Computed values

| compound | space group | case | method | remark | result |
|---|---|---|---|---|---|
| WC | P-6m2 | randomly placed Ti atoms on W sites, 2.9 per 100 lattice sites, or 6% of the W sites | r²SCAN on PBEsol geometries | - | DOS at EF 0.21 states/(eV atom) |
| 4H-SiC | P63mc | C on Si's site next to Ga on Si's site, 4H polytype, charge 0, spin 1/2, on the hexagonal site of Si and the quasi-cubic site of Si, about Cs symmetry, nucleus: C with 1 C at 1.59 Å, 2 Si at 1.93 Å and 1 Ga at 2.20 Å, with the most spin | r²SCAN on HSE06 geometries | in a test radical the isotropic part was over 25% off the all-electron value | isotropic ¹³C hyperfine coupling constant 68.5 MHz; axial component b of the carbon-13 hyperfine tensor (A∥ = a + 2b) 36.3 MHz |
| a-InGaZnO4 surface at a coverage of 6.9 OH/nm² | - | band of the bend of OH bonded to Hf and In (the higher in wavenumber of 2 such; one mode per cell) at the reacting site after the step O-HfCl3* + H2O → O-HfCl2(OH)* + HCl (earlier: HfCl4 binds at O-H and loses Cl as HCl), slab model with a cell area of 1.2 nm² | rev-vdW-DF2 | not checked against measurements; one small patch, and a learned potential made the glass; other bonds also changed, which the equation doesn't show; the product may have lower forms | IR intensity per cell from the dynamic dipole normal to the surface 15 km/mol |
| Ta at the Cu(111)/Ti(0001) coincidence interface | - | area per solute 0.66 nm², surface cell ratio 4:3, relative rotation 30°, residual Ti strain -0.6% / -0.6% | DFT (PBEsol) | not checked against measurements; an idealized interface, with no sites tried inside the Ti | segregation energy at the most stable site, relative to a substitutional site in bulk Cu (negative = favorable segregation) -0.39 eV |